First-principles data

PBE gives WReO6 (P4/mmm) (-1.5% biaxial strain in the (110) plane) (remark: doubtful) an elastic strain energy of 9.109 meV atom⁻¹. LDA gives orthorhombic BaZnOS (No. 63) (uniaxial [100] strain of -3%) an elastic strain energy of 6.154 meV atom⁻¹ and an axial stress under uniaxial loading (tensile positive) of -3.564 GPa. PBE predicts that CsCl-type TiRu (uniaxial [001] strain of +3%) (remark: doubtful) has an elastic strain energy of 12.09 meV atom⁻¹. PBEsol predicts that a sheet of PbSnNF (under an in-plane biaxial strain of -1.2%) has an elastic strain energy of 2.491 meV atom⁻¹ and a mean normal membrane stress (tension positive) of -0.701 N/m. LDA predicts that h-BN (+1.6% axial strain along [11-20] at fixed cross-section) has an elastic strain energy of 6.272 meV atom⁻¹ and an axial stress under uniaxial loading (tensile positive) of 14.53 GPa. RPBE predicts that spinel CdIn2O4 (-3% equibiaxial strain in (110), other strain components zero) has an elastic strain energy of 23.27 meV atom⁻¹ and a direction-averaged in-plane stress σip (positive for tension) of -8.782 GPa. SevenNet-0 (machine-learned potential) gives trigonal Mn3PtNi2Sb3 (No. 156) (-3% equibiaxial strain in (0001), other strain components zero) an elastic strain energy of 23.24 meV atom⁻¹ and a direction-averaged in-plane stress σip (positive for tension) of -6.902 GPa. PET-MAD-S 1.6 (machine-learned potential) predicts that monoclinic CdZnO2 (No. 8) (+2% equibiaxial strain in (001), other strain components zero) has an elastic strain energy of 8.352 meV atom⁻¹ and a direction-averaged in-plane stress σip (positive for tension) of 4.683 GPa.